Calculated properties

crystal; symmetry; theory; compression modulus [GPa]
Pt8Zn; P-3m1; DFT (r2SCAN); 258
monoclinic Sc5O6; C2/m, no. 12; DFT (r2SCAN); 166
rhombohedral Cs2Ba3Ag18; R-3m, no. 166; r2SCAN+rVV10; 27
CaSn2P2; R-3m; DFT (r2SCAN); 49
Cd2Au2O7; Imma; DFT (r2SCAN); 169
hexagonal LaTeF; P6_3/mmc, no. 194; r2SCAN+rVV10; 76
hexagonal ScRhTe; P6_3mc, no. 186; DFT (r2SCAN); 115
trigonal Fe21Ge4BAs3; P-3m1, no. 164; DFT (r2SCAN); 144
austinite CaZn(AsO4)(OH); -; DFT (r2SCAN); 96
TbRu2Si2; I4/mmm; DFT (r2SCAN); 161
triclinic LiYMo6Se8; P1, no. 1; DFT (r2SCAN); 69
Cu9O8(O2); P-1; r2SCAN+U+rVV10; 136